Calculated properties

## monoclinic (P21/c) ZrO2 with La on 12.5% of the cation sites and compensating vacancies on 3.12% of the O sites, with the dopants filling adjacent cation planes in turn, normal to the polar phase's c axis, stress-free, Zr28La4O62 cell
r2SCAN+rVV10 results
mean BEC of La: 4.32 e
mean BEC of Zr: 5.27 e
mean BEC of O: -2.66 e

## ZrO2:La (Pca2₁, 6.25% cation-site substitution, 1.56% of O sites vacant for charge balance), (111)-oriented film at -3% biaxial strain, single Zr30La2O63 special quasirandom structure
r2SCAN+rVV10 results
mean BEC of La: 4.34 e
mean BEC of Zr: 5.35 e
mean BEC of O: -2.69 e

## Pca2₁ ZrO2 with La on 6.25% and Ta on 6.25% of the cation sites, (001)-oriented film at -2% biaxial strain, single Zr28La2Ta2O64 special quasirandom structure
r2SCAN+rVV10 results
mean BEC of La: 4.39 e
mean BEC of Zr: 5.40 e
mean BEC of Ta: 6.31 e
mean BEC of O: -2.69 e